Ta2TiWCo8 (space group P-4m2)
functional: PBEsol+SOC
calculated band gap: 0.00 eV

LiNCO (space group R3m)
functional: SCAN
calculated band gap: 5.25 eV

SnGe11Si2 (space group R3m), at 6 GPa
functional: optPBE-vdW
calculated band gap: 0.00 eV

ZnLi7 (space group Fm-3m)
functional: HSE06
calculated band gap: 0.00 eV

ordered YSc0.5Al0.5N2 (space group C2/m)
functional: WC
calculated band gap: 0.23 eV

RuGaCl6 (space group R-3), -3% biaxial strain in the (0001) plane
functional: PBEsol
calculated band gap: 0.00 eV

Cr3NiAl4 (space group P4/mmm)
functional: PBEsol
calculated band gap: 0.00 eV

CoMnVS4 (space group Cm), spins up-up-down
functional: LDA
calculated band gap: 0.00 eV

In2Al2NAs3 (space group P3m1)
functional: HSE06
calculated band gap: 0.00 eV

RbLiWO4 (space group P63), on the lattice of RbLiCrO4
functional: B1WC
calculated band gap: 6.40 eV

Ti2W2Co2NiPt (space group Cmmm), +0.5% biaxial strain in the (001) plane
functional: vdW-DF-cx
calculated band gap: 0.00 eV

C8H9NSe (space group P-1), at 1.5 GPa
functional: rev-vdW-DF2
calculated band gap: 1.89 eV

NaBe2Zn2P3 (space group C2/m), R-3m order with 67% unlike pairs
functional: TPSS
calculated band gap: 0.33 eV

Pt3Te2 (space group Cmcm)
functional: r2SCAN
calculated band gap: 0.00 eV

PbSn2Be2Te5 (space group I4mm)
functional: PBEsol
calculated band gap: 0.00 eV

ZrSeTe (space group C2/m)
functional: M11-L
calculated band gap: 0.32 eV